Computed values

Q: What does r²SCAN give for GaCrO3 in R-3?
A: The mean specific surface energy of the Wulff polyhedron is 1.57 J m-2, the Wulff area fraction of the main facet family is 40 %, the flatness of the minimum-surface-energy crystal shape is 1.41, the equilibrium crystal shape (ECS) elongation is 1, the sphericity of the equilibrium crystal shape is 0.91 and the formation energy of a 5-nanometer particle is -2.118 eV atom⁻¹.